According to transition-state theory on r2SCAN+rVV10, RuO4 adsorbed on a full inhibitor layer of (dimethylamino)trimethylsilane (bound by SiMe3(NMe2) + H* → SiC3H9* + C2H7N; 2.8 per nm²) on amorphous SiO$_2$ surface bearing 4.1 OH groups per nm² (A = 1.45 nm² per cell) (remark: not checked against measurements; one patch of a glass that a learned potential made; the slab has a lower form; with estimated vibrations) has an Arrhenius E$_a$ for molecular desorption at 250 °C of 0.34 eV, a log10(ν$_{des}$ / s⁻¹) for desorption of the intact molecule at 250 °C of 15.4, a 150 °C rate constant for desorption as the intact molecule, as log10(k/s⁻¹) of 11.4, a 250 °C rate constant for desorption as the intact molecule, as log10(k/s⁻¹) of 12.1 and a 350 °C rate constant for desorption as the intact molecule, as log10(k/s⁻¹) of 12.7.

At the DFT (r2SCAN) level, the 30° Shockley partial dislocation in gallium arsenide GaAs [F-43m, #216] (Burgers vector 1/6⟨112⟩, line along ⟨110⟩, glide plane (111), core structure: glide set, with its core atoms paired along the line, dipole array with cores 19 Å apart) (remark: not checked against measurements) shows a minimum bond angle at the As core of 91 degrees, a largest bond angle in the As core of 124 degrees, a lower bound of the signed atomic volume change (Voronoi, vs. bulk) at the arsenic core of -4.9 % and a max. ΔV/V$_{bulk}$ of the atomic Voronoi cells at the As core of 8.4 %.

At the HSE06 on r2SCAN+rVV10 geometries level, Ca-Si co-doped wurtzite GaN with 4.17% Ca and 4.17% Si on the cation sites (unstressed, one Ga$_{44}$Ca$_2$Si$_2$N$_{48}$ SQS, uniform polarity inversion across the flat-layer hexagonal state) (remark: not checked against measurements) shows an energy barrier for polarization reversal of 474.8 meV per formula unit.

According to HISS, a N-for-O substitution ($\mathrm{N_{O}}$) in monoclinic HfO$_2$ [P2$_1$/c, #14] (O site with Hf coordination number 3 and average bond distance 2.08 Å, supercell moment 1 μB for charge +6, 0 μB for charge +5, metastable atomic arrangement for charge +5) (remark: it has rearranged away from the named sites; an unsure charge correction; such values missed their lab check) has a vertical photoluminescence energy for electron capture at charge +6 of 3.68 eV.

According to r2SCAN+rVV10//rev-vdW-DF2, the dissociation step C$_2$H$_4$(a) → 2 CH$_2$(a) on PtSi(011) with an outermost Si layer (cell edges b < a < c) (remark: the same calculation in rev-vdW-DF2 missed its lab check) has an activation barrier relative to the adsorbed reactant of 2.39 eV and a transition-state energy referenced to the vapor-phase reactant of 0.25 eV.

At the LAK on r2SCAN geometries level, an H that isn't a hydroxyl's at interstitial H (charge 0; with a neutral H atom or a hole on O) in amorphous Ga-Zn-O with Ga:Zn = 1:1 (remark: a learned potential made the glass; such forms are almost never the stable ones; some sites aren't minima in HSE06; some sites ionize in HSE06) shows a site-averaged isotropic hyperfine constant of ¹H (8 sites) of 794 MHz, a minimum isotropic ¹H hyperfine coupling constant over 8 sites of 685 MHz, an A$_{iso}$(¹H) (maximum of 8 sites) of 1082 MHz and a ¹H isotropic HFCC std. dev. (1σ, 8 sites) of 137 MHz.

At the transition-state theory on r2SCAN+rVV10 level, the reaction Mo(cht)(CO)3 → Mo(cht)(CO)2* + CO* (Mo(cht)(CO)3 = tricarbonyl(cycloheptatriene)molybdenum) on clean ruthenium (0001) surface (A = 1.01 nm², P = 10 Pa) (remark: this method missed its lab check on sticking probabilities; a higher saddle may lie on the way; a lower path may exist; the adsorbed molecule has a nearly broken bond) shows a log10 of the frequency factor for reaction of the adsorbed molecule in s⁻¹ at 250 °C of 12.8 and a log10 of the first-order rate constant for reaction of the adsorbed species, in s⁻¹, at 250 °C of 6.5.

According to PBEsol + Landauer transport, the bcc Mo(110) / one sheet of graphene / bcc W(110) junction (listed from the bottom up, matched at 8:11:8 surface cells, strained by up to 2.3%, each crystal's close-packed rows turned from the last one's by 11° then 11°, taking the sheet's zigzag rows) (remark: the same calculation in r2SCAN missed its lab check on sharp joins of pure metals; an idealized interface; a layer is distorted or partly rebuilt) has a RA of 2.02 fΩ m², a mean electron reflection probability for incidence from the lower Mo of 72.0 %, a mean electron reflection probability for incidence from the upper W of 63.1 % and a G/A (Landauer) of 0.3341 ×10¹⁵ S/m².

According to DFT (r2SCAN), an O atom (bonded to 2 In and 2 Zn; 3.99 Å from the defect) at an O vacancy (charge +2; the missing O was bonded to 3 In; nearest metals In at 2.3 Å, In at 2.6 Å, In at 2.6 Å, Zn at 2.9 Å and In at 2.9 Å) in amorphous In-Ga-Zn oxide (In:Ga:Zn = 5:1:3) (remark: such values missed their lab check; a learned potential made the glass) has a C_Q(¹⁷O) of 2.74 MHz and a quadrupolar asymmetry of 0.51.

According to HSE06 on r2SCAN+rVV10 geometries, P42/nmc Hf$_{0.5}$Zr$_{0.5}$O$_2$ containing 6.25 cation% Gd, 3.12 cation% Ti and compensating vacancies on 1.56% of O sites (zero external stress, random alloy modelled by one Zr$_{15}$Hf$_{14}$Gd$_2$TiO$_{63}$ SQS) (remark: not checked against measurements; 4f levels left out) has a calculated band-gap energy (counting any defect levels) of 5.30 eV.

At the PBEsol at r2SCAN's lattice level, the Zn–H complex ($\mathrm{Zn_{Si}}$–$\mathrm{H_{i}}$) in Si (0 charge state, slightly distorted from Cs to C1 symmetry) shows a defect bond length d_H-Si from a single-k-point calculation in the 64-site supercell of 1.556 Å.

According to ωB97M-V/SMD//B3LYP-D4, the cleavage of the Si-N bond in SiF$_3$-NHSiH$_3$ (Si3N4 cluster model) by aqueous HF in the presence of H$_3$PO$_4$ (associative route in 1 M pre-associated etchant with 3 extra explicit solvent waters) (remark: this method missed its lab check) has a ΔE(IM3, adduct) relative to separated reactants of -131.9 kJ mol⁻¹ and a ΔE$_{elec}$ of the product complex vs. separated reactants of -128.9 kJ mol⁻¹.

At the DFT (r2SCAN) level, an O atom (bonded to 2 Ga and 1 Zn at 1.85 to 1.99 Å) in amorphous InGaZnO4 of low density (5.53 g/cm³) (defect-free, quenched sample 1) (remark: such values missed their lab check; a learned potential made the glass) shows a C_Q(¹⁷O) of 4.78 MHz and a quadrupolar asymmetry of 0.36.

At the HSE06+rVV10 on r2SCAN+rVV10 geometries level, single Ru atom on freestanding monolayer 1H-MoS$_2$ with an O_S substitutional defect in the upper face (remark: not checked against measurements; assumes that the spin changes freely) shows an energy barrier for penetration through the sheet from above, measured from the landing site of 2.53 eV and an out-of-plane diffusion barrier across the sheet from the bottom side, from the landing site of 2.83 eV.

According to scalar-relativistic LDA, a free pair of neutral tin and platinum atoms (lowest unrestricted SCF solution located) (remark: unlike r2SCAN's) has a N$_α$ − N$_β$ at R = 0.6 Å of 2 and a N$_α$ − N$_β$ at R = 1.4 Å of 0.00.

According to B3LYP-D4/C-PCM, the fourth transition state in the aqueous cleavage of the Si-N bond of Si(OH)3-NHSiF3 (a cluster model of silicon nitride) by H3PO4 (3 further explicit waters, etchant at 1 mol/L, associative path; at this point: Si-N breaks and 2 H transfers) has a Si–N distance to the leaving group of 2.431 Å and an imaginary-mode frequency ν$_i$ (magnitude) of 140 cm-1.

At the rev-vdW-DF2 level, solid Ru(C5Me5)(CO)2Cl (molecular crystal, sp. gr. P21/c, Z(primitive) = 4) shows a crystal density of 1.695 g/cm³ and a lattice parameter (unique axis) of 7.948 Å.

At the PBE0-D3(BJ) level, the gas-phase reaction ZrCl4(NHMe2) → ZrCl4 + HNMe2 (remark: not checked against measurements) shows a bond dissociation enthalpy (BDE) at 298 K of 102.1 kJ mol⁻¹ and an entropy of reaction at 298 K and 1 bar of 160 J/(mol K).

At the DFT (LDA) level, wurtzite AlN alloyed with Gd at 16.7% of the cation sites (zero external stress, random alloy modelled by one Al$_{40}$Gd$_8$N$_{48}$ SQS) (remark: the same calculation in r2SCAN+rVV10 missed its lab check) shows an optical dielectric constant normal to the c-axis of 5.21 and an ε$_∞$ parallel to c of 5.35.

According to hybrid DFT (HSE06), a P vacancy ($\mathrm{V_{P}}$) in indium phosphide InP (lowest-energy structure taken separately for each charge) has an algebraically smallest eigenvalue of P$_{ij}$, the elastic dipole tensor, in the +1 charge state with E$_F$ at the valence-band edge (positive if the crystal expands) of -7.8 eV, a middle principal elastic dipole moment at charge +1, Fermi level at VBM (sign convention: positive expands the crystal) of -1.7 eV and a highest principal component of the elastic dipole tensor, P$_{max}$ (charge state +1, Fermi level at the valence band maximum, positive for expansion of the host) of -0.2 eV.

According to r2SCAN+rVV10, the reaction C2H3O2* + H2O → AcOH + OH* at a full inhibitor layer of acetic acid (bound by AcOH + NH2* → C2H3O2* + NH3; 4.3 per nm²) on amorphous Si3N4 with 4.3 NH2 and 4.3 NH per nm² (1.16 nm² cell) (remark: this method missed its lab check on layers' densities and losses; its edge-sharing tetrahedra may be unusually reactive; one patch of a glass that a learned potential made; the saddle covers only part of the step; the slab has a lower form; the top comes before the co-reactant splits) has an activation barrier from the adsorbed state of 0.91 eV and an apparent barrier (transition state vs. separated reactants) of 0.27 eV.

At the HSE06+rVV10 on r2SCAN+rVV10 geometries level, In single atom on defective free-standing 1H-MoSe$_2$ monolayer with one missing Mo atom (as adsorbed, periodic sheet model with 80 atoms) shows an E$_{HOMO}$ − E$_{vac}$ (atom side) of -5.71 eV and an absolute LUMO level on the vacuum scale, atom side of -4.60 eV.

According to r2SCAN-D4//rev-vdW-DF2, gaseous GaC4H12NO in the saturated vapor over solid Ga2(C2H6NO)2(Me)4 (C2H6NO has SMILES CN(C)[O-]) (molecular crystal, sp. gr. P21/c, Z(primitive) = 2) (remark: the same calculation in rev-vdW-DF2 missed its lab check on differences between like compounds; melting and decomposition are ignored; this method overstates metal-organics' vapor pressures, on average over tenfold) has an amount fraction at the temperature at which the equilibrium vapour pressure is 1 Torr of 1.6e-05.

At the r2SCAN with HSE06 band edges level, a Si-for-Hf substitution ($\mathrm{Si_{Hf}}$) in ordered Hf$_{0.5}$Zr$_{0.5}$O$_2$ [P-1, #2] (chemically ordered alloy) (remark: a further charge may be stable) shows a minimum stable charge state of -2 e.